[DFT-HSE06] SnSi₆C₂Ge₅ (space group P1), neutral vacancy on the C sublattice (VC) (next to 3 Si and 1 Sn), 28 atoms per supercell: average DOS within approximately ±0.4 eV of the Fermi level = 0.151 states/eV per atom